DFT results

| crystal | space group | functional | result |
|---|---|---|---|
| LaNi4Sn | Cmmm, no. 65 | DFT-r2SCAN | density of states at the Fermi energy 0.83 per eV per atom |
| Ba3AlP3 | Pnma, no. 62 | r2SCAN+rVV10 | energy separation between the two highest valence bands 0.00 eV |
| Rb2K2SI2 | I4/mmm, no. 139 | r2SCAN+rVV10 | closest K–S contact distance 2.92 Å; closest Rb–S contact distance 3.11 Å; closest Rb–I contact distance 3.65 Å |
| CuNb2Te4 | C2/m, no. 12 | DFT-r2SCAN | imaginary part of the interband dielectric function at 3 eV 13; imaginary part of the interband dielectric function at 5 eV 12 |
| K3CePu2O9 | Cm, no. 8 | DFT-r2SCAN | ΔHf -2.8 eV/atom |
| Sc4MgPtCu2 | R-3m | DFT-r2SCAN | closest Sc–Pt contact distance 2.71 Å; closest Sc–Cu contact distance 2.75 Å; closest Sc–Mg contact distance 2.95 Å |
| La2(CN2)NCl | Cmmm, no. 65 | DFT-r2SCAN | energy separation between the two highest valence bands 0.34 eV |
| CaZn11Al | C2/m, no. 12 | DFT-r2SCAN | unscreened intraband plasma energy 5.70 eV; minimum unscreened ħω_p over polarizations 4.86 eV; lowest volume plasmon energy Ep 12.21 eV; negative of the ratio of the real to the imaginary part of the permittivity at 633 nm 0.58; solar absorptance αs (opaque) 25 %; VLT (10 nm film) 11 % |